Interstitial F diffusion in HfB$_{2}$ in P6/mmm was studied in DFT (r2SCAN) (remark: not checked against measurements), where its migration barrier for 3D diffusion without ZPE correction equals 2.12 eV and its ZPE-corrected migration barrier for 3D diffusion equals 2.09 eV.

Within DFT (r2SCAN), interstitial S diffusion in ZrN in Fm$\bar{3}$m (at the energy minimum S displaces one N atom and sits on its lattice site) (remark: not checked against measurements; the lowest interstitial has a host atom off its site, which may take a high barrier to reach; in the undisturbed crystal it would dissolve less, bind to vacancies much more strongly and perhaps move faster; the small cell strains the interstitial, raising its energy; the small cell strains the saddle, raising its energy; a lower path may have been missed) is found to have a migration barrier for 3D diffusion without ZPE correction of 3.42 eV and a ZPE-corrected migration barrier for 3D diffusion of 3.40 eV.

Interstitial He diffusion in Al in Fm$\bar{3}$m was studied in RPBE on rescaled r2SCAN geometries (remark: not checked against measurements), where its migration barrier for 3D diffusion without ZPE correction equals 0.11 eV and its energy barrier to diffusion in 3D with zero-point vibrational energy from r2SCAN equals 0.07 eV.

Interstitial P diffusion in MoSi$_{2}$ in I4/mmm (P kicks out Si and takes its lattice site en route) was studied in r2SCAN+rVV10 on rescaled r2SCAN geometries (remark: not checked against measurements), where its migration barrier for 3D diffusion without ZPE correction equals 1.48 eV and its energy barrier to diffusion in 3D with zero-point vibrational energy from r2SCAN equals 1.46 eV.